Task: estimate the r2SCAN result for CsCO₂F (P2₁/m).
Answer: number of 5p electrons per cesium atom in filled states 6.0, occupied Cs 5p band center relative to the valence band maximum -5.57 eV, number of 2p electrons per carbon atom in filled states 1.5, occupied C 2p band center relative to the valence band maximum -5.43 eV, number of 2p electrons per oxygen atom in filled states 4.7 and occupied O 2p band center relative to the valence band maximum -2.45 eV

Task: estimate the r2SCAN+U result for Rb₂NaMnO₄ (P2₁/m).
Answer: number of 4p electrons per rubidium atom in filled states 6.0, occupied Rb 4p band center relative to the valence band maximum -10.31 eV, number of 3d electrons per manganese atom in filled states 4.8, occupied Mn 3d band center relative to the valence band maximum -4.28 eV, number of 2p electrons per oxygen atom in filled states 5.0 and occupied O 2p band center relative to the valence band maximum -2.76 eV

Task: estimate the r2SCAN+U+rVV10 result for RbMoBr₃Cl₃ (Cm).
Answer: number of 4p electrons per rubidium atom in filled states 6.0, occupied Rb 4p band center relative to the valence band maximum -9.14 eV, number of 4d electrons per molybdenum atom in filled states 4.5, number of 4p electrons per bromine atom in filled states 5.3, occupied Br 4p band center relative to the valence band maximum -1.50 eV and number of 3p electrons per chlorine atom in filled states 5.4

Q: What does r2SCAN give for PaSc₂Fe₂ (Immm)?
A: The number of 6d electrons per protactinium atom in filled states is 3.8, the centroid of the occupied Pa 6d PDOS (E_F = 0) is -2.40 eV, the number of 5f electrons per protactinium atom in filled states is 1.8, the centroid of the occupied Pa 5f PDOS (E_F = 0) is -1.36 eV, the number of 3d electrons per scandium atom in filled states is 1.7 and the centroid of the occupied Sc 3d PDOS (E_F = 0) is -1.68 eV.

Q: What does r2SCAN give for Cr₂CoIr (P4/mmm)?
A: The number of 3d electrons per chromium atom in filled states is 5.0, the centroid of the occupied Cr 3d PDOS (E_F = 0) is -2.03 eV, the number of 3d electrons per cobalt atom in filled states is 7.7, the centroid of the occupied Co 3d PDOS (E_F = 0) is -2.24 eV, the number of 5d electrons per iridium atom in filled states is 8.0 and the centroid of the occupied Ir 5d PDOS (E_F = 0) is -3.38 eV.

Task: estimate the r2SCAN+U result for Cu₂Co₃Mn₃O₁₆ (Cm).
Answer: number of 3d electrons per copper atom in filled states 9.0, occupied Cu 3d band center relative to the valence band maximum -4.37 eV, number of 3d electrons per cobalt atom in filled states 6.9, occupied Co 3d band center relative to the valence band maximum -3.34 eV, number of 3d electrons per manganese atom in filled states 4.8 and occupied Mn 3d band center relative to the valence band maximum -3.84 eV

Task: estimate the r2SCAN result for Tm(SeO₃)F (P2₁/c).
Answer: number of 2p electrons per fluorine atom in filled states 5.6 and occupied F 2p band center relative to the valence band maximum -3.52 eV

Task: estimate the r2SCAN result for Mg2Cu5Zn5 (Pmmm).
Answer: number of 3d electrons per copper atom in filled states 9.8, centroid of the occupied Cu 3d PDOS (E_F = 0) -3.27 eV, number of 3d electrons per zinc atom in filled states 10 and centroid of the occupied Zn 3d PDOS (E_F = 0) -7.71 eV

Task: estimate the r2SCAN result for PdPtCuAl (F-43m).
Answer: number of 3p electrons per aluminum atom in filled states 2.3 and centroid of the occupied Al 3p PDOS (E_F = 0) -4.47 eV

Q: What does r2SCAN give for CsKTeO₃ (P-3m1)?
A: The number of 5p electrons per cesium atom in filled states is 5.9, the occupied Cs 5p band center relative to the valence band maximum is -6.74 eV, the number of 3p electrons per potassium atom in filled states is 6.0, the occupied K 3p band center relative to the valence band maximum is -11.61 eV, the number of 5s electrons per tellurium atom in filled states is 1.2 and the occupied Te 5s band center relative to the valence band maximum is -7.92 eV.

Task: estimate the r2SCAN+rVV10 result for Bi₂SbTe (R-3m).
Answer: number of 6s electrons per bismuth atom in filled states 1.9, centroid of the occupied Bi 6s PDOS (E_F = 0) -11.20 eV, number of 6p electrons per bismuth atom in filled states 2.9, centroid of the occupied Bi 6p PDOS (E_F = 0) -3.37 eV, number of 5s electrons per antimony atom in filled states 1.7 and centroid of the occupied Sb 5s PDOS (E_F = 0) -9.38 eV

Task: estimate the r2SCAN+U result for Na₃NpBr₆ (P2₁/c).
Answer: number of 6d electrons per neptunium atom in filled states 1.7, number of 5f electrons per neptunium atom in filled states 4.2, occupied Np 5f band center relative to the valence band maximum -0.35 eV, number of 4p electrons per bromine atom in filled states 5.5 and occupied Br 4p band center relative to the valence band maximum -2.46 eV

Q: What does r2SCAN give for Hf₃Fe₂Co (P4/mmm)?
A: The number of 5d electrons per hafnium atom in filled states is 3.2, the centroid of the occupied Hf 5d PDOS (E_F = 0) is -2.48 eV, the number of 3d electrons per iron atom in filled states is 6.9, the centroid of the occupied Fe 3d PDOS (E_F = 0) is -1.70 eV, the number of 3d electrons per cobalt atom in filled states is 7.8 and the centroid of the occupied Co 3d PDOS (E_F = 0) is -2.42 eV.

Task: estimate the r2SCAN+rVV10 result for Rb₂GeOSe₂ (C2/m).
Answer: number of 2p electrons per oxygen atom in filled states 5.0, occupied O 2p band center relative to the valence band maximum -3.34 eV, number of 4p electrons per selenium atom in filled states 4.9 and occupied Se 4p band center relative to the valence band maximum -0.95 eV

Task: estimate the r2SCAN result for Mg₄Ir₂SnGe (P-6m2).
Answer: number of 4s electrons per germanium atom in filled states 1.6, centroid of the occupied Ge 4s PDOS (E_F = 0) -9.00 eV, number of 4p electrons per germanium atom in filled states 3.4 and centroid of the occupied Ge 4p PDOS (E_F = 0) -3.40 eV

Q: What does r2SCAN give for Hf3O (R32)?
A: The number of 5d electrons per hafnium atom in filled states is 2.9, the centroid of the occupied Hf 5d PDOS (E_F = 0) is -2.00 eV, the number of 2p electrons per oxygen atom in filled states is 4.8 and the centroid of the occupied O 2p PDOS (E_F = 0) is -7.63 eV.